Simulation summary

- nickel-doped HfO2, monoclinic P21/c polymorph, 3.12% cation-site substitution, 1.56% of O sites vacant as compensation, zero stress, one Hf31NiO63 special quasirandom structure (SQS): DFT-LDA (remark: not checked against measurements) theoretical VBM–CBM gap (counting any defect levels) 0.54 eV
- splitting of chemisorbed CH3CH(CH3)NH into adsorbed CH3CH(CH3)N and a hydrogen adatom on Al-terminated θ-CuAl2(001): rev-vdW-DF2 (remark: not checked against measurements) ΔE_rxn (species adsorbed separately) -0.17 eV
- gas-phase DEA reaction SnH2F2 + e⁻ → SnHF2⁻ + H: PBE0-D3(BJ)//ωB97X-D3(BJ) (remark: not checked against measurements) 0 K thermochemical limit for the reaction 0.04 eV
- bare bixbyite In2O3(111), ligand transfer O* + BBr3 → O-BBr2* + Br*, which hands Br to a top In atom (originally bonded to 5 O), 1.78 nm² cell: r2SCAN+rVV10 (remark: the saddle covers only a later part of the step) zero-point energy contribution to the activation energy from the adsorbed state 0.00 eV, zero-point energy correction to the transition-state energy, relative to the separated reactants 0.03 eV
- Ni3Si (No. 221), one C atom captured by the Si monovacancy, C uptake from CH4 with H2 evolution, at a site bordered by 4 Ni, counting the cost of creating the vacancy by moving one Si to its elemental phase: PBEsol on rescaled r2SCAN geometries (remark: not checked against measurements) solution energy without ZPE correction 5.95 eV, energy of solution corrected for zero-point vibrations using r2SCAN frequencies 5.39 eV
- ion-pair production in the gas phase (e + RuO2H → RuO2⁺ + H⁻ + e): ωB97M-V//ωB97X-D3(BJ) (remark: not checked against measurements) 0 K thermochemical limit for the reaction 11.75 eV
- Si(100)(2×1)-H (one H atop each dimer atom) with 6.8 Cl per nm² substituted for H, reaction H(surface) + HCl(g) → Cl(surface) + H2(g), surface area of 1.18 nm² per cell: rev-vdW-DF2//r2SCAN+rVV10 (remark: r2SCAN+rVV10 missed its lab check on metals) coverage-averaged reaction energy, 0 → this coverage -0.81 eV, average reaction energy from 5.1 per nm² to this coverage -0.77 eV
- 5-layer stack of WS2 in AbA CaC AcA CaC AcA stacking, sites labeled bottom to top, uppercase for anions and lowercase for cations: rev-vdW-DF2 (remark: not checked against measurements) lattice const. (fixed to the 1L value) 3.170 Å, interlayer E_bind (per interface) 22.79 meV/Å², ΔV (top vacuum − bottom vacuum) 61.1 mV, vertical electric polarisation P_2D (upwards taken as positive) 0.541 pC/m
- Mo(110)-(2×1) with 0.5 ML of O in threefold hollow sites, surface Mo atom (bonded to 2 O and 10 Mo, and to N of the adsorbate; 1.0 Å below the adsorbate-free surface's top heavy atom) beside intact adsorbed N2O, adsorbed at an areal density of 0.89/nm²: r2SCAN+rVV10 (remark: at best metastable, as a reacted form is lower) smallest bonded Mo–O distance 2.04 Å, longest Mo–O bond 2.05 Å, smallest bond length d(Mo–Mo) 2.68 Å, maximum bond distance r_max(Mo–Mo) 3.50 Å, Mo–N bond length to the adsorbate 2.08 Å
- Ni diffusion along the Σ5 (210)[001] symmetric tilt grain boundary in fcc Ag: DFT (PBEsol) (remark: the same calculation in r2SCAN missed its lab check) energy penalty for substitutional occupancy by Ni relative to its most stable state there 0.00 eV, relative energy of the substitutional Ni–vacancy pair on Ag sites, referenced to the most stable Ni state there 0.08 eV
- reaction SiH4* → SiH3* + H* on Ni/Si-terminated NiSi(111) precovered with 1.9 acac per nm², 1.54 nm² cell, acac: acetylacetonate: r2SCAN+rVV10//rev-vdW-DF2 (remark: not checked against measurements) ΔE_rxn (species adsorbed separately) -1.23 eV
- methyl-terminated amorphous SiO2 with residual OH (2.8 Si-CH3 and 1.4 OH per nm²), a model of SiOCH, reaction AcOH → OAc* + H* (by O-H scission, opening one of the surface's Si-O bonds; AcOH = acetic acid), A = 1.45 nm² per cell: r2SCAN+rVV10 (remark: not checked against measurements; one patch of a glass that a learned potential made; the slab may have a lower form) energy change of reaction from isolated reactants to adsorbed products -0.05 eV
- antipolar Pbca phase of HfO2 with 3.12% cation-site V and 1.56% anion-site N substitution, zero stress, one Hf31VO63N special quasirandom structure (SQS): HSE06 on r2SCAN+rVV10 geometries (remark: not checked against measurements) relative energy (polar Pca2_1 phase = 0) -7.1 meV per formula unit
- alpha-quartz GeO2 (No. 152), P-on-O substitution: DD-RSH-CAM (remark: an unsure finite-size correction; the host's gap may be too wide; this method missed its lab check) (+5/+3) CTL above the VBM 3.10 eV, (+5/+3) CTL below the CBM 5.56 eV
- a C dangling bond (backed by three Si) near the interface of SiO2 on the polar faces of 4H-SiC (model 2), 0.8 Å into the 4H-SiC from interface 2, the C face, (000-1), of 4H-SiC against SiO2, total charge 0, reaction: C• + H2 → C-H + H: HISS + transition-state theory with a kT/h prefactor (remark: one path at one site in one model; the same calculation in HSE06 missed its lab check) decadic logarithm of the forward rate constant in 1/s, corrected for zero-point energy, at 125 °C 7.8, decadic logarithm of the forward rate constant in 1/s, corrected for zero-point energy, at 400 °C 10.1, log10 of the ZPE-corrected reverse rate constant in s⁻¹ at 125 °C 7.1, log10 of the ZPE-corrected reverse rate constant in s⁻¹ at 400 °C 9.7
- an interstitial O2 molecule in amorphous InGaZnO4 (cooled at 270 K/ps), at a site beside a void where it rests at charge 0 as a triplet O2 molecule, with O bonded to In at 2.57 Å, and O bonded to no metal: HSE06 (relaxed in HSE06) (remark: a learned potential made the glass; not checked against measurements, and a related check on crystals missed; one site in one model) effective U of the defect 0.49 eV